Calculated properties

PBEsol ΔSCF on r²SCAN+rVV10 geometries run on Ge(100)-(2×1), with one SH and one H on each dimer, and every SH on the same side of the row, Cl atom (in Cl3Hf; bonded to Hf; Cl-Hf 2.38 Å; one of 2 alike) of the adsorbed product of the step S-H* + HfCl4 → S-HfCl3* + HCl, coverage 0.78 per nm² (remark: its lab check passed, but had no case like this; the product may have lower forms) finished: binding energy E_b of the chlorine 2p3/2 level with respect to the vacuum level of the surface without adsorbates (calibrated to one measured line) = 203.58 eV
HSE06 ΔSCF on r²SCAN+rVV10 geometries run on fluorinated wurtzite ZnO(10-10), with 11.9 F per nm², Cl atom (in Cl3Zr; bonded to Zr, and to 2 Zn of the surface) of reacted ZrCl4 (split into Cl3F2Zr (with F2 from the slab, on O and Zn) and Cl (on Zn)), coverage 0.75 per nm² (remark: its lab check passed, but had no case like this; the surface is metastable, as it has a lower form; other products may be lower) finished: binding energy E_b of the chlorine 2p3/2 level with respect to the vacuum level of the surface without adsorbates (calibrated to one measured line) = 206.01 eV